DFT results

Task: estimate the GGA-PBEsol result for the (10-10) surface of TaW6 [R-3] (6.8 Å film).
Answer: surface energy σ 3.79 J/m^2

Task: estimate the DFT-LDA result for a (101)-oriented YAu4Sn surface [P4/mmm, no. 123] (slab thickness = 13.5 Å) (remark: doubtful: it includes the strain energy of another functional's geometry).
Answer: surface energy σ 1.40 J/m^2

Q: What does r2SCAN+D3(BJ)+SOC give for a (110)-oriented orthorhombic Ti3Sn surface (slab thickness = 10.0 Å) (remark: doubtful: it includes the strain energy of another functional's geometry)?
A: The surface energy σ is 2.00 J/m^2.

Task: estimate the GGA-PBEsol result for a (100)-oriented Pd5Zn2Al surface [I4/mmm, no. 139] (slab thickness = 4.0 Å).
Answer: surface energy σ 1.64 J/m^2

Task: estimate the MACE-MPA-0 (machine-learned potential) result for a (010)-oriented Rh5Si3 surface [Pbam, no. 55] (slab thickness = 5.1 Å).
Answer: surface energy σ 1.93 J/m^2

Q: What does PET-MAD-S 1.6 (machine-learned potential) give for a (100)-oriented TaMo3 surface [C2/m, no. 12] (slab thickness = 7.9 Å)?
A: The surface energy σ is 3.42 J/m^2.

Q: What does MACE-MPA-0 (machine-learned potential) give for a (100)-oriented β-RbCrCl3 surface (slab thickness = 12.0 Å) (remark: not the ground state)?
A: The surface energy σ is 0.12 J/m^2.

Q: What does GGA-PBEsol give for a (11-20)-oriented V3Ru3Ga2 surface [R3m, no. 160] (slab thickness = 4.2 Å)?
A: The surface energy σ is 2.32 J/m^2.

Task: estimate the PET-MAD-S 1.6 (machine-learned potential) result for a (100)-oriented Cs2PbF2Cl2 surface [I4/mmm, no. 139] (slab thickness = 12.2 Å).
Answer: surface energy σ 0.23 J/m^2

Task: estimate the GGA-PBEsol result for a (11-20)-oriented La4N2O surface [R-3m, no. 166] (slab thickness = 5.4 Å).
Answer: surface energy σ 1.06 J/m^2

Task: estimate the r2SCAN+SOC result for a (100)-oriented NbPd7 surface [I4/mmm, no. 139] (slab thickness = 3.9 Å) (remark: doubtful: it includes the strain energy of another functional's geometry).
Answer: surface energy σ 1.83 J/m^2

Task: estimate the HSE06 hybrid DFT result for a (001)-oriented RbAgS3 surface [C2/c, no. 15] (slab thickness = 10.5 Å).
Answer: surface energy σ 0.08 J/m^2